Task: estimate the r2SCAN+rVV10 result for an unsupported ultrathin film of rutile-phase TiO<sub>2</sub> (P42/mnm) consisting of 8 cation planes parallel to (100) (pristine surface) (remark: not checked against measurements).
Answer: surface energy (mean of both faces) 1.2 J/m2 and magnitude of the difference between its faces' vacuum levels 0.01 eV

Task: estimate the one-shot HSE06 on r2SCAN+rVV10 orbitals and geometries result for an unsupported 8-cation-layer (001) slab cleaved from ferroelectric o-Hf<sub>0.5</sub>Zr<sub>0.5</sub>O<sub>2</sub> (Pca21) (polar axis: c, ordering: alternate Hf and Zr planes, adsorbates per 26 Å²: 1 OH⁻ on positive face, 1 H⁺ on negative face) (remark: not checked against measurements).
Answer: surface energy (mean of both faces, relative to the crystal and free H2O at 0 K) 1.2 J/m2, energy relative to the bulk monoclinic (P21/c) phase and free H2O at 0 K 318.2 meV per cation and energy of the crystal that it was cut from relative to the bulk monoclinic (P21/c) phase 66.7 meV per cation

Task: estimate the rev-vdW-DF2 result for the (100) surface of PtSi [Pnma] (outer planes as cut: Pt/Pt/Si/Si at depths of 0.0/0.1/1.0/1.9 Å, axes: 5.7 × 3.6 × 6.0 Å) (remark: not checked against measurements).
Answer: surface energy (at mid-range chemical potentials) 1.9 J/m2, surface energy (Si-poor limit) 1.7 J/m2 and surface energy (Si-rich limit) 2.1 J/m2

Task: estimate the one-shot HSE06 on r2SCAN+rVV10 orbitals and geometries result for a freestanding ZrO<sub>2</sub> membrane with (100) faces and 6 cation layers, derived from the antipolar orthorhombic Pbca polymorph (planes indexed in a 10.1 × 5.3 × 5.1 Å lattice, strained by +1.5% along both in-plane axes, bare surfaces) (remark: not checked against measurements).
Answer: surface energy (mean of both faces, relative to the equally strained crystal) 1.7 J/m2, energy relative to the bulk monoclinic (P21/c) phase without strain 554.7 meV per cation and energy of the equally strained crystal that it was cut from relative to the bulk monoclinic (P21/c) phase without strain 79.2 meV per cation

Q: What does HSE06 on r2SCAN+rVV10 geometries give for a free-standing (100) film of 3 cation layers cut from body-centred tetragonal (P42/mnm) ZnO (orientation given in the axes of a 5.5 × 5.5 × 3.3 Å cell, both faces clean) (remark: not checked against measurements)?
A: The surface energy (mean of both faces) is 0.7 J/m2, the energy relative to the bulk wurtzite (P63mc) phase is 295.7 meV per cation, the energy of the crystal that it was cut from relative to the bulk wurtzite (P63mc) phase is 48.9 meV per cation and the magnitude of the difference between its faces' vacuum levels is 0.00 eV.

Q: What does PBEsol on r2SCAN+rVV10 geometries give for an unsupported 6-cation-layer (011) slab cleaved from ferroelectric o-HfO<sub>2</sub> (Pca21) (polarization along c, 1 F⁻ adsorbed on the positive surface and 1 O replaced by F on the negative surface per 37 Å² cell) (remark: not checked against measurements)?
A: The surface energy (mean of both faces, relative to the crystal and free HF and H2O at 0 K) is 1.0 J/m2, the energy relative to the bulk monoclinic (P21/c) phase and free HF and H2O at 0 K is 430.0 meV per cation, the energy of the crystal that it was cut from relative to the bulk monoclinic (P21/c) phase is 60.0 meV per cation, the energy change from the bare film (per pair of charges put on the faces, taking up HF and giving off H2O, negative if favorable) is -4.087 eV and the vacuum level at the polarization's positive face minus that at its negative face is 1.83 eV.

Task: estimate the DFT (PBEsol) result for the (335) surface plane of cubic Cu [No. 225] (stepped surface with (111) terraces, unreconstructed) (remark: not checked against measurements).
Answer: surface energy 1.8 J/m2
In the lab, Cu (Fm-3m) shows a mean surface energy of 1.67 J/m².

Q: What does rev-vdW-DF2 give for the (110) surface plane of monoclinic CuAl [No. 12] (outer planes as cut: Cu/Al/Al/Al at depths of 0.0/0.5/0.9/1.4 Å, axes: 12.1 × 4.1 × 6.9 Å) (remark: not checked against measurements)?
A: The surface energy (at mid-range chemical potentials) is 1.7 J/m2, the surface energy (Al-poor limit) is 1.7 J/m2 and the surface energy (Al-rich limit) is 1.7 J/m2.

Task: estimate the r2SCAN on r2SCAN+rVV10 geometries result for a substrate-free alpha-Al<sub>2</sub>O<sub>3</sub> film (R-3c corundum) with (10-10) orientation and 12 layers of cations (indices for (a, b, c) = (4.8, 4.8, 13.0) Å, 3 H<sub>2</sub>O(ads) per 62 Å² on each side) (remark: the same calculation in r2SCAN+rVV10 missed its lab check).
Answer: surface energy (mean of both faces, relative to the crystal and free H2O at 0 K) 0.8 J/m2 and energy change from the bare film (per H2O taken up, negative if favorable) -2.035 eV